Formula, Space group, Case, Theory, Remark, Result
Sc2 Se1 Te2, "R-3m, No. 166", "(0001)-plane biaxial strain: +2.4%, cell clamped out of plane", r2SCAN+rVV10, -, mean distance to the nearest neighbour 2.850 Å; shortest distance from Sc to its first shell of neighbours 2.836 Å; longest distance from Sc to its first shell of neighbours 2.904 Å
Ni2 Pd1 Pt2 Ru1, "P4/mmm, No. 123", -, WC, -, net moment 0.2 μB per atom
Hg8 S3 Se4 Te1, "P4/mmm, No. 123", -, LDA, doubtful: it includes the strain energy of another functional's geometry, energy of formation -0.1 eV per atom
Fe2 La1 O12 Sr3 Ta2, "P1, No. 1", ferromagnetic (001) sheets with alternating magnetization, r²SCAN, -, density 6.994 g/cm³; mean distance to the nearest neighbour 2.091 Å
As1 O16 P3 Sc2 V2, "Cm, No. 8", ferromagnetic (001) sheets with alternating magnetization, r2SCAN0, -, net moment 0.0 μB per atom
Cu1 In1 Ir1 Ta1, "F-43m, No. 216", -, vdW-DF-C09, -, volume 16 Å³ per atom
ordered Mg0.5Cd0.5Se, "P-6m2, No. 187", -, HSE06@PBE, -, calculated smallest direct gap 1.392 eV
Zr3Ti3C2N4, Pmm2, "+2.4% uniaxial strain along [010], other dimensions held", r²SCAN, -, "density of states within about 0.4 eV of the Fermi level 0.343 states/eV per atom; energy relative to the unstrained cell 9.694 meV/atom; uniaxial stress, positive in tension 11.25 GPa"
TaPt6Sn, P4/mmm, -, r2SCAN+rVV10, doubtful: it includes the strain energy of another functional's geometry, energy of formation -0.6 eV per atom
Mg1 O3 Ti1, "Cmcm, No. 63", -, r²SCAN, -, mean electron mass 1.21 electron masses
Al4 Ge1 Sn1 Te2, "I-4, No. 82", under uniaxial strain of +1.2% in the [110] direction, MACE-MPA-0 (machine-learned potential), -, volume 29 Å³ per atom
YGaSnSi, P4/mmm, +3% biaxial strain in the (110) plane, MACE-MPA-0 (machine-learned potential), -, "energy relative to the unstrained cell 12.32 meV/atom; mean in-plane stress, positive in tension 3.007 GPa"
Co2 Fe4 Mn1 Ni1, "I4/mmm, No. 139", -, rVV10, -, volume 12 Å³ per atom
Hf1 Pt1 S6 Ti1, "Cm, No. 8", -, r2SCAN+rVV10, doubtful, mean electron mass 0.77 electron masses
F4 K2 Mn1, "Fmmm, No. 69", -, LDA, doubtful, hole mass (harmonic mean over directions) 6.486 m_e
Fe9 Ge1, "C2/m, No. 12", "spin-polarized, FM", r²SCAN, -, density of states within about 0.2 eV of the Fermi level 0.393 states/eV per atom; spin polarisation near the Fermi level -7.59 %; largest spin moment on one atom 2.590 μB
Co1 Mn1 P1, "P-62m, No. 189", -, PBEsol+DMFT, -, largest lasting moment of a d shell in the paramagnet 2.583 μB; largest instantaneous moment of a d shell 2.993 μB
Nb2 S4 Se2 W1, "P3m1, No. 156", +1.5% equibiaxial strain in (0001), r2SCAN+D3(BJ), -, lattice constant a 3.371 Å; lattice constant c 19.05 Å; density 5.809 g/cm³; mean distance to the nearest neighbour 2.501 Å; shortest distance from W to its first shell of neighbours 2.544 Å; longest distance from W to its first shell of neighbours 2.544 Å
alpha-As, -, under uniaxial strain of +3% in the [11-20] direction, r2SCAN+D3(BJ), -, "energy relative to the unstrained cell 5.505 meV/atom; uniaxial stress, positive in tension 2.893 GPa"
Al4 Ce2 Pd1 Pt5, "Cmmm, No. 65", same cell size and shape as Ca2PdPt5Al4, PBEsol, -, mean distance to the nearest neighbour 2.639 Å; mean distance from the Ce site to its 20 nearest neighbours 3.391 Å
CaZrSeO6, P312, +0.8% biaxial strain in the (11-20) plane, r²SCAN, -, "energy relative to the unstrained cell 0.630 meV/atom; mean in-plane stress, positive in tension 1.289 GPa"
Ag3 Ta5, "C2/m, No. 12", -, PBEsol, -, density of states within about 0.2 eV of the Fermi level 0.847 states/eV per atom
Ni1 O3 Zr1, "R-3, No. 148", -, rigid-ion Morse (force field), -, volume 12 Å³ per atom
C3H6N8, "P-1, No. 2", -, HSE06+D3(BJ), -, calculated band gap 5.3 eV